Relaxed structures from a DFT study of the solute Co on the (111) surface of Cu (Fm-3m); unreconstructed, with the A step (close-packed, with a square microfacet), on the vicinal (557) surface with terraces 12.4 Å wide, one Co per 7.6 Å of step

They can include metastable forms, forms that only their symmetry keeps from distorting, and reference structures, such as a clean host or a free molecule. Many lattices were held, and may come from another functional.

A slab (1 Co and 83 Cu atoms, net moment 1.6 μB), relaxed in PBEsol with the first 42 atoms held:
84
Lattice="7.5721 0 0 3.786 12.5568 0 0 0 23.7" pbc="T T F"
Cu 3.155 8.561 5.507
Cu 5.679 8.561 5.507
Cu 8.203 8.561 5.507
Cu 4.417 10.718 5.866
Cu 6.941 10.718 5.866
Cu 9.465 10.718 5.866
Cu 1.893 0.317 6.224
Cu 4.417 0.317 6.224
Cu 6.941 0.317 6.224
Cu 3.155 2.473 6.583
Cu 5.679 2.473 6.583
Cu 8.203 2.473 6.583
Cu 1.893 4.63 6.942
Cu 4.417 4.63 6.942
Cu 6.941 4.63 6.942
Cu 3.155 6.786 7.301
Cu 5.679 6.786 7.301
Cu 8.203 6.786 7.301
Cu 4.417 8.942 7.659
Cu 6.941 8.942 7.659
Cu 9.465 8.942 7.659
Cu 5.679 11.098 8.018
Cu 8.203 11.098 8.018
Cu 10.727 11.098 8.018
Cu 0.631 0.698 8.377
Cu 3.155 0.698 8.377
Cu 5.679 0.698 8.377
Cu 1.893 2.854 8.736
Cu 4.417 2.854 8.736
Cu 6.941 2.854 8.736
Cu 3.155 5.01 9.094
Cu 5.679 5.01 9.094
Cu 8.203 5.01 9.094
Cu 4.417 7.166 9.453
Cu 6.941 7.166 9.453
Cu 9.465 7.166 9.453
Cu 3.155 9.322 9.812
Cu 5.679 9.322 9.812
Cu 8.203 9.322 9.812
Cu 4.417 11.479 10.171
Cu 6.941 11.479 10.171
Cu 9.465 11.479 10.171
Cu 1.893 1.077 10.51
Cu 4.417 1.077 10.51
Cu 6.941 1.079 10.506
Cu 3.155 3.238 10.864
Cu 5.68 3.239 10.864
Cu 8.202 3.239 10.864
Cu 1.894 5.405 11.241
Cu 4.416 5.405 11.241
Cu 6.941 5.407 11.242
Cu 3.155 7.545 11.612
Cu 5.677 7.546 11.611
Cu 8.205 7.546 11.611
Cu 4.417 9.707 11.944
Cu 9.465 9.707 11.944
Cu 6.941 9.707 11.956
Cu 5.68 11.864 12.306
Cu 8.203 11.864 12.306
Cu 10.727 11.867 12.297
Cu 0.632 1.467 12.643
Cu 3.155 1.468 12.643
Cu 5.678 1.467 12.643
Cu 6.941 3.649 12.986
Cu 1.892 3.656 12.985
Cu 4.418 3.656 12.985
Cu 3.155 5.818 13.437
Cu 5.68 5.816 13.437
Cu 8.202 5.816 13.437
Cu 4.41 7.974 13.749
Cu 6.941 7.964 13.742
Cu 9.472 7.974 13.749
Co 3.155 10.112 14.007
Cu 5.665 10.092 14.089
Cu 8.217 10.092 14.089
Cu 4.41 12.213 14.435
Cu 6.941 12.221 14.428
Cu 9.472 12.213 14.435
Cu 1.893 1.792 14.765
Cu 4.417 1.792 14.765
Cu 6.941 1.788 14.768
Cu 3.155 3.903 15.043
Cu 5.68 3.899 15.04
Cu 8.202 3.899 15.04

A slab (1 Co and 83 Cu atoms, net moment 1.6 μB), relaxed in PBEsol with the first 42 atoms held:
84
Lattice="7.5721 0 0 3.786 12.5568 0 0 0 23.7" pbc="T T F"
Cu 3.155 8.561 5.507
Cu 5.679 8.561 5.507
Cu 8.203 8.561 5.507
Cu 4.417 10.718 5.866
Cu 6.941 10.718 5.866
Cu 9.465 10.718 5.866
Cu 1.893 0.317 6.224
Cu 4.417 0.317 6.224
Cu 6.941 0.317 6.224
Cu 3.155 2.473 6.583
Cu 5.679 2.473 6.583
Cu 8.203 2.473 6.583
Cu 1.893 4.63 6.942
Cu 4.417 4.63 6.942
Cu 6.941 4.63 6.942
Cu 3.155 6.786 7.301
Cu 5.679 6.786 7.301
Cu 8.203 6.786 7.301
Cu 4.417 8.942 7.659
Cu 6.941 8.942 7.659
Cu 9.465 8.942 7.659
Cu 5.679 11.098 8.018
Cu 8.203 11.098 8.018
Cu 10.727 11.098 8.018
Cu 0.631 0.698 8.377
Cu 3.155 0.698 8.377
Cu 5.679 0.698 8.377
Cu 1.893 2.854 8.736
Cu 4.417 2.854 8.736
Cu 6.941 2.854 8.736
Cu 3.155 5.01 9.094
Cu 5.679 5.01 9.094
Cu 8.203 5.01 9.094
Cu 4.417 7.166 9.453
Cu 6.941 7.166 9.453
Cu 9.465 7.166 9.453
Cu 3.155 9.322 9.812
Cu 5.679 9.322 9.812
Cu 8.203 9.322 9.812
Cu 4.417 11.479 10.171
Cu 6.941 11.479 10.171
Cu 9.465 11.479 10.171
Cu 1.894 1.077 10.509
Cu 4.417 1.078 10.511
Cu 6.94 1.077 10.509
Cu 3.155 3.239 10.862
Cu 5.679 3.239 10.862
Cu 8.203 3.238 10.861
Cu 1.89 5.406 11.247
Cu 4.417 5.407 11.244
Cu 6.944 5.406 11.247
Cu 3.156 7.545 11.609
Cu 5.678 7.545 11.609
Cu 8.203 7.541 11.603
Cu 4.417 9.705 11.952
Cu 6.941 9.7 11.952
Cu 9.465 9.7 11.952
Cu 5.679 11.866 12.303
Cu 8.203 11.862 12.304
Cu 10.727 11.866 12.303
Cu 0.631 1.471 12.643
Cu 3.157 1.472 12.643
Cu 5.677 1.472 12.643
Cu 1.891 3.655 12.981
Cu 4.417 3.659 12.985
Cu 6.943 3.655 12.981
Cu 3.138 5.81 13.44
Cu 5.696 5.81 13.44
Co 8.203 5.811 13.393
Cu 4.417 7.949 13.738
Cu 6.951 7.939 13.74
Cu 9.455 7.939 13.74
Cu 3.155 10.09 14.079
Cu 5.68 10.09 14.079
Cu 8.203 10.089 14.084
Cu 4.417 12.23 14.43
Cu 6.94 12.227 14.425
Cu 9.466 12.227 14.425
Cu 1.888 1.804 14.77
Cu 4.417 1.799 14.767
Cu 6.946 1.804 14.77
Cu 3.153 3.907 15.044
Cu 5.681 3.907 15.044
Cu 8.203 3.947 15.026

A slab (1 Co and 83 Cu atoms, net moment 1.7 μB), relaxed in PBEsol with the first 42 atoms held:
84
Lattice="7.5721 0 0 3.786 12.5568 0 0 0 23.7" pbc="T T F"
Cu 3.155 8.561 5.507
Cu 5.679 8.561 5.507
Cu 8.203 8.561 5.507
Cu 4.417 10.718 5.866
Cu 6.941 10.718 5.866
Cu 9.465 10.718 5.866
Cu 1.893 0.317 6.224
Cu 4.417 0.317 6.224
Cu 6.941 0.317 6.224
Cu 3.155 2.473 6.583
Cu 5.679 2.473 6.583
Cu 8.203 2.473 6.583
Cu 1.893 4.63 6.942
Cu 4.417 4.63 6.942
Cu 6.941 4.63 6.942
Cu 3.155 6.786 7.301
Cu 5.679 6.786 7.301
Cu 8.203 6.786 7.301
Cu 4.417 8.942 7.659
Cu 6.941 8.942 7.659
Cu 9.465 8.942 7.659
Cu 5.679 11.098 8.018
Cu 8.203 11.098 8.018
Cu 10.727 11.098 8.018
Cu 0.631 0.698 8.377
Cu 3.155 0.698 8.377
Cu 5.679 0.698 8.377
Cu 1.893 2.854 8.736
Cu 4.417 2.854 8.736
Cu 6.941 2.854 8.736
Cu 3.155 5.01 9.094
Cu 5.679 5.01 9.094
Cu 8.203 5.01 9.094
Cu 4.417 7.166 9.453
Cu 6.941 7.166 9.453
Cu 9.465 7.166 9.453
Cu 3.155 9.322 9.812
Cu 5.679 9.322 9.812
Cu 8.203 9.322 9.812
Cu 4.417 11.479 10.171
Cu 6.941 11.479 10.171
Cu 9.465 11.479 10.171
Cu 1.893 1.078 10.511
Cu 4.417 1.078 10.509
Cu 6.941 1.078 10.511
Cu 3.158 3.238 10.86
Cu 5.676 3.238 10.86
Cu 8.203 3.238 10.857
Cu 1.894 5.404 11.24
Cu 4.417 5.405 11.244
Cu 6.94 5.404 11.24
Cu 3.155 7.544 11.609
Cu 5.679 7.544 11.609
Cu 8.203 7.542 11.607
Cu 4.417 9.706 11.951
Cu 6.941 9.706 11.951
Cu 9.465 9.706 11.951
Cu 5.678 11.869 12.303
Cu 8.203 11.868 12.302
Cu 10.728 11.869 12.303
Cu 0.631 1.474 12.646
Cu 3.157 1.471 12.644
Cu 5.677 1.471 12.644
Cu 1.896 3.649 12.975
Cu 6.938 3.649 12.975
Cu 4.417 3.654 12.993
Cu 3.155 5.81 13.442
Cu 5.679 5.81 13.442
Cu 8.203 5.806 13.448
Cu 4.417 7.959 13.736
Cu 6.942 7.957 13.735
Cu 9.465 7.957 13.735
Cu 3.154 10.096 14.082
Cu 5.68 10.096 14.082
Cu 8.203 10.094 14.082
Cu 4.417 12.23 14.428
Cu 6.942 12.229 14.426
Cu 9.464 12.229 14.426
Cu 1.89 1.804 14.77
Cu 4.417 1.801 14.773
Cu 6.944 1.804 14.77
Co 8.203 3.892 14.989
Cu 3.141 3.906 15.053
Cu 5.693 3.906 15.053

A slab (1 Co and 84 Cu atoms, net moment 1.8 μB), relaxed in PBEsol with the first 42 atoms held:
85
Lattice="7.5721 0 0 3.786 12.5568 0 0 0 23.7" pbc="T T F"
Cu 3.155 8.561 5.507
Cu 5.679 8.561 5.507
Cu 8.203 8.561 5.507
Cu 4.417 10.718 5.866
Cu 6.941 10.718 5.866
Cu 9.465 10.718 5.866
Cu 1.893 0.317 6.224
Cu 4.417 0.317 6.224
Cu 6.941 0.317 6.224
Cu 3.155 2.473 6.583
Cu 5.679 2.473 6.583
Cu 8.203 2.473 6.583
Cu 1.893 4.63 6.942
Cu 4.417 4.63 6.942
Cu 6.941 4.63 6.942
Cu 3.155 6.786 7.301
Cu 5.679 6.786 7.301
Cu 8.203 6.786 7.301
Cu 4.417 8.942 7.659
Cu 6.941 8.942 7.659
Cu 9.465 8.942 7.659
Cu 5.679 11.098 8.018
Cu 8.203 11.098 8.018
Cu 10.727 11.098 8.018
Cu 0.631 0.698 8.377
Cu 3.155 0.698 8.377
Cu 5.679 0.698 8.377
Cu 1.893 2.854 8.736
Cu 4.417 2.854 8.736
Cu 6.941 2.854 8.736
Cu 3.155 5.01 9.094
Cu 5.679 5.01 9.094
Cu 8.203 5.01 9.094
Cu 4.417 7.166 9.453
Cu 6.941 7.166 9.453
Cu 9.465 7.166 9.453
Cu 3.155 9.322 9.812
Cu 5.679 9.322 9.812
Cu 8.203 9.322 9.812
Cu 4.417 11.479 10.171
Cu 6.941 11.479 10.171
Cu 9.465 11.479 10.171
Cu 1.891 1.076 10.511
Cu 4.419 1.076 10.511
Cu 6.941 1.079 10.511
Cu 3.155 3.232 10.86
Cu 5.68 3.239 10.866
Cu 8.203 3.239 10.866
Cu 1.897 5.4 11.231
Cu 4.413 5.4 11.231
Cu 6.941 5.404 11.231
Cu 3.155 7.546 11.625
Cu 5.679 7.552 11.602
Cu 8.203 7.552 11.602
Cu 4.418 9.702 11.961
Cu 6.941 9.698 11.962
Cu 9.464 9.702 11.961
Cu 5.679 11.864 12.303
Cu 8.203 11.864 12.303
Cu 10.727 11.866 12.301
Cu 0.63 1.473 12.648
Cu 3.155 1.466 12.644
Cu 5.68 1.473 12.648
Cu 1.895 3.642 12.988
Cu 4.415 3.642 12.988
Cu 6.941 3.649 12.987
Cu 3.155 5.807 13.427
Cu 5.63 5.814 13.381
Cu 8.252 5.814 13.381
Cu 6.941 7.949 13.786
Cu 4.421 7.961 13.766
Cu 9.461 7.961 13.766
Cu 3.155 10.103 14.09
Cu 5.682 10.101 14.092
Cu 8.2 10.101 14.092
Cu 4.417 12.24 14.427
Cu 6.941 12.237 14.428
Cu 9.465 12.24 14.427
Cu 1.889 1.817 14.767
Cu 4.421 1.817 14.767
Cu 6.941 1.826 14.768
Cu 3.155 3.916 15.055
Cu 5.672 3.959 15.079
Cu 8.21 3.959 15.079
Co 6.941 6.016 15.314

A slab (1 Co and 84 Cu atoms, net moment 2.1 μB), relaxed in PBEsol with the first 42 atoms held:
85
Lattice="7.5721 0 0 3.786 12.5568 0 0 0 23.7" pbc="T T F"
Cu 3.155 8.561 5.507
Cu 5.679 8.561 5.507
Cu 8.203 8.561 5.507
Cu 4.417 10.718 5.866
Cu 6.941 10.718 5.866
Cu 9.465 10.718 5.866
Cu 1.893 0.317 6.224
Cu 4.417 0.317 6.224
Cu 6.941 0.317 6.224
Cu 3.155 2.473 6.583
Cu 5.679 2.473 6.583
Cu 8.203 2.473 6.583
Cu 1.893 4.63 6.942
Cu 4.417 4.63 6.942
Cu 6.941 4.63 6.942
Cu 3.155 6.786 7.301
Cu 5.679 6.786 7.301
Cu 8.203 6.786 7.301
Cu 4.417 8.942 7.659
Cu 6.941 8.942 7.659
Cu 9.465 8.942 7.659
Cu 5.679 11.098 8.018
Cu 8.203 11.098 8.018
Cu 10.727 11.098 8.018
Cu 0.631 0.698 8.377
Cu 3.155 0.698 8.377
Cu 5.679 0.698 8.377
Cu 1.893 2.854 8.736
Cu 4.417 2.854 8.736
Cu 6.941 2.854 8.736
Cu 3.155 5.01 9.094
Cu 5.679 5.01 9.094
Cu 8.203 5.01 9.094
Cu 4.417 7.166 9.453
Cu 6.941 7.166 9.453
Cu 9.465 7.166 9.453
Cu 3.155 9.322 9.812
Cu 5.679 9.322 9.812
Cu 8.203 9.322 9.812
Cu 4.417 11.479 10.171
Cu 6.941 11.479 10.171
Cu 9.465 11.479 10.171
Cu 1.894 1.079 10.507
Cu 4.417 1.072 10.517
Cu 6.94 1.079 10.507
Cu 3.155 3.236 10.867
Cu 5.679 3.236 10.867
Cu 8.203 3.24 10.864
Cu 1.895 5.406 11.241
Cu 4.417 5.405 11.239
Cu 6.939 5.406 11.241
Cu 8.203 7.544 11.608
Cu 3.161 7.551 11.622
Cu 5.673 7.551 11.622
Cu 4.417 9.708 11.944
Cu 6.943 9.707 11.945
Cu 9.463 9.707 11.945
Cu 5.681 11.868 12.295
Cu 8.203 11.861 12.331
Cu 10.726 11.868 12.295
Cu 0.631 1.467 12.641
Cu 3.153 1.457 12.654
Cu 5.681 1.457 12.654
Cu 4.417 3.648 12.985
Cu 1.894 3.651 12.986
Cu 6.94 3.651 12.986
Cu 3.16 5.813 13.435
Cu 5.674 5.813 13.435
Cu 8.203 5.808 13.43
Cu 6.947 7.945 13.737
Cu 9.46 7.945 13.737
Cu 4.417 7.972 13.789
Cu 3.109 10.075 14.066
Cu 5.725 10.075 14.066
Cu 8.203 10.087 14.089
Cu 4.417 12.273 14.431
Cu 6.93 12.219 14.471
Cu 9.476 12.219 14.471
Cu 1.896 1.812 14.773
Cu 4.417 1.792 14.77
Cu 6.938 1.812 14.773
Cu 3.158 3.907 15.042
Cu 5.676 3.907 15.042
Cu 8.203 3.914 15.044
Co 4.417 10.492 15.929

A slab (1 Co and 84 Cu atoms, net moment 2.2 μB), relaxed in PBEsol with the first 42 atoms held:
85
Lattice="7.5721 0 0 3.786 12.5568 0 0 0 23.7" pbc="T T F"
Cu 3.155 8.561 5.507
Cu 5.679 8.561 5.507
Cu 8.203 8.561 5.507
Cu 4.417 10.718 5.866
Cu 6.941 10.718 5.866
Cu 9.465 10.718 5.866
Cu 1.893 0.317 6.224
Cu 4.417 0.317 6.224
Cu 6.941 0.317 6.224
Cu 3.155 2.473 6.583
Cu 5.679 2.473 6.583
Cu 8.203 2.473 6.583
Cu 1.893 4.63 6.942
Cu 4.417 4.63 6.942
Cu 6.941 4.63 6.942
Cu 3.155 6.786 7.301
Cu 5.679 6.786 7.301
Cu 8.203 6.786 7.301
Cu 4.417 8.942 7.659
Cu 6.941 8.942 7.659
Cu 9.465 8.942 7.659
Cu 5.679 11.098 8.018
Cu 8.203 11.098 8.018
Cu 10.727 11.098 8.018
Cu 0.631 0.698 8.377
Cu 3.155 0.698 8.377
Cu 5.679 0.698 8.377
Cu 1.893 2.854 8.736
Cu 4.417 2.854 8.736
Cu 6.941 2.854 8.736
Cu 3.155 5.01 9.094
Cu 5.679 5.01 9.094
Cu 8.203 5.01 9.094
Cu 4.417 7.166 9.453
Cu 6.941 7.166 9.453
Cu 9.465 7.166 9.453
Cu 3.155 9.322 9.812
Cu 5.679 9.322 9.812
Cu 8.203 9.322 9.812
Cu 4.417 11.479 10.171
Cu 6.941 11.479 10.171
Cu 9.465 11.479 10.171
Cu 1.893 1.072 10.513
Cu 4.418 1.076 10.51
Cu 6.94 1.076 10.51
Cu 3.154 3.238 10.864
Cu 5.679 3.234 10.866
Cu 8.204 3.238 10.864
Cu 1.893 5.407 11.243
Cu 4.419 5.403 11.239
Cu 6.939 5.403 11.239
Cu 3.159 7.545 11.608
Cu 5.679 7.546 11.633
Cu 8.199 7.545 11.608
Cu 4.417 9.7 11.948
Cu 6.941 9.7 11.948
Cu 9.465 9.707 11.931
Cu 5.679 11.856 12.312
Cu 8.205 11.865 12.303
Cu 10.725 11.865 12.303
Cu 0.631 1.466 12.644
Cu 3.155 1.466 12.644
Cu 5.679 1.455 12.654
Cu 1.893 3.647 12.985
Cu 4.419 3.647 12.985
Cu 6.939 3.647 12.985
Cu 3.162 5.799 13.431
Cu 5.679 5.813 13.437
Cu 8.196 5.799 13.431
Cu 9.465 7.917 13.718
Cu 4.407 7.958 13.779
Cu 6.951 7.958 13.779
Cu 3.197 10.12 14.072
Cu 5.679 10.098 14.086
Cu 8.161 10.12 14.072
Cu 4.422 12.243 14.433
Cu 6.937 12.243 14.433
Cu 9.465 12.203 14.474
Cu 1.893 1.802 14.77
Cu 4.422 1.795 14.771
Cu 6.936 1.795 14.771
Cu 3.157 3.9 15.042
Cu 5.679 3.906 15.042
Cu 8.201 3.9 15.042
Co 9.465 9.123 15.707
